amorphous HfO2 with 6.7 F atoms/nm², Cl atom (in Cl5Si2; bonded to Si, and to Hf of the surface) of reacted Si2Cl6 (split into Cl5FSi2 (with F from the slab, on Hf) and Cl (on Hf)), at a coverage of 0.84/nm²
functional: HSE06 ΔSCF on r2SCAN+rVV10 geometries
remark: its lab check passed, but had no case like this; one small patch, and a learned potential made the glass; the surface is metastable, as it has a lower form; other products may be lower
Cl 2p3/2 binding energy (referenced to the vacuum level of the adsorbate-free surface, calibrated to one measured line): 206.54 eV

amorphous In-Ga-Zn oxide (In:Ga:Zn = 4:1:1), H atom (of a hydroxyl; nearest O at 0.978 and 2.15 Å; its O has In at 2.15 Å (which has 6 O), In at 2.16 Å (5 O)) at interstitial H (charge -1; as a hydroxyl; nearest metals In at 2.6 Å, In at 2.7 Å, In at 2.8 Å, Zn at 3.2 Å and In at 3.2 Å)
functional: LAK on r2SCAN geometries
remark: such values missed their lab check, which had only other elements; a learned potential made the glass; it may ionize in a larger cell; metals trap two of the electrons, and in HSE06 such forms are almost never as stable as charge +1
NQCC C_Q for ²H: 0.259 MHz
quadrupolar asymmetry parameter ηQ: 0.05

Cu(cyclo[CCHCHCHCH]) adsorbed on Al/Cu-terminated η2-CuAl(001) (axes b < c < a)
functional: optB88-vdW//rev-vdW-DF2
remark: the same calculation in rev-vdW-DF2 missed its lab check
reaction energy of formation from solid copper, gaseous CH4 and gaseous H2: 5.56 eV

Ga(C2H4)(C2H5)2 + NH3 abstraction channel of the gas-phase Ga(C2H5)3 + NH2 reaction
functional: PW6B95-D3(BJ)//ωB97X-D3(BJ)
remark: the same calculation in ωB97M-V missed its lab check on activation energies
enthalpy of the doublet transition state relative to the separated reactants at 298 K: -64.9 kJ mol⁻¹

clean SrO-terminated tetragonal SrTiO3(001) surface after substitution of 7.4 O nm⁻² by 2 Cl each, removal of one surface atom as TiCl4(g), 1.21 nm² slab cell
functional: r2SCAN+rVV10
remark: not checked against measurements; a rebuilt layer, which a real surface needn't reach; an upper bound
lowest removal energy found among the sites, with any ligands supplied by the surface: 5.05 eV

amorphous In-Ga-Zn-O (In:Ga:Zn = 1:4:1), O atom (bonded to 2 In and 2 Zn; to 2 In and 1 Zn without the defect; 3.11 Å from the defect) at an O vacancy (charge +2; the missing O was bonded to 1 Ga and 2 Zn; nearest metals Ga at 2.2 Å, Zn at 2.4 Å, Zn at 2.6 Å, Ga at 3.2 Å and Ga at 3.5 Å)
functional: LAK on r2SCAN geometries
remark: such values missed their lab check; a learned potential made the glass; includes a lasting rearrangement of the glass
C_Q (e²qQ/h) of ¹⁷O: 3.70 MHz

C-type Y2O3, Cu at the Y position, Y site with O coordination number 6 and average bond distance 2.28 Å, supercell moment 2 μB for charge +2, 1 μB for charge +1
functional: HSE06
remark: the same atoms are lower as another defect
generalised configuration coordinate offset ΔQ between the +2 and +1 charge states: 2.55 amu^½ Å
largest atom displacement on changing charge state, +2/+1: 0.16 Å

initially bare diamond(100), with symmetric dimers (2×1), then modified (added F: 15.8 per nm²), recoil ejection of F from the surface, kick along the outward normal to the F atom, which has 1 F-C bond to the surface and is outermost, 1.01 nm² cell at 0 K
functional: r²SCAN
remark: Bader's method divides the host's own bonds unreliably
mean Bader charge ⟨q_C⟩ of its bonding partners before the recoil: 0.63 e

one nitrogen atom introduced into the amorphous Ru70Ta30 structure, avg. over cells, w/o ZPE
functional: PBEsol on rescaled r2SCAN geometries
remark: not checked against measurements; the glass itself settled at a site, which makes this unsure; a most stable site has a host atom moved to another place, and a lower one may have been missed; a learned potential made the glass
solution energy E_sol at the lowest-energy site (per atom, referenced to N2 gas): -1.28 eV

α-cristobalite SiO2(101) surface with 4.9 single silanol groups per nm², Ta atom (in C8H23N4Ta; bonded to 4 N, and to O of the surface) of the adsorbed product of the step O-Ta(NMe2)4* + H → O-Ta(NMe2)3(NMeCH2)* + H2 (earlier: Ta(NMe2)5 binds at O-H and loses NMe2 as HNMe2), at a coverage of 0.61/nm²
functional: PBEsol ΔSCF on r2SCAN+rVV10 geometries
remark: not checked against measurements; the product may have lower forms; less sure for a transition metal in a compound
Ta 4f7/2 binding-energy shift from the gas-phase Ta(NMe2)5 reference (Ta bonded to 5 N): 0.48 eV

polar orthorhombic (Pca21) Hf0.5Zr0.5O2 with La on 12.5% of the cation sites and W on 6.25% of the cation sites, stress-free, one quasi-random Hf13Zr13La4W2O64 cell, uniform polarization reversal through the tetragonal structure
functional: r2SCAN+rVV10
saddle-point volume per cation site: 35.44 Å^3
theoretical bandgap (at the transition state): 2.90 eV

amorphous indium-gallium oxide (1:5 In:Ga), Ga atom (with a share of the trapped electrons; neighbours O at 1.93, 1.94 and 2.00 Å; nearest metal Ga at 2.41 Å; 2.58 Å from the defect) at interstitial H (charge -1; as a hydroxyl; nearest metals Ga at 2.3 Å, Ga at 2.5 Å, Ga at 2.6 Å, Ga at 2.7 Å and Ga at 2.9 Å)
functional: HSE06 on r2SCAN geometries
remark: such values missed their lab check; a learned potential made the glass; metals trap two of the electrons, and in HSE06 such forms are almost never as stable as charge +1; includes a lasting rearrangement of the glass
⁷¹Ga quadrupolar coupling constant C_Q: -28.8 MHz
quadrupolar asymmetry parameter ηQ: 0.28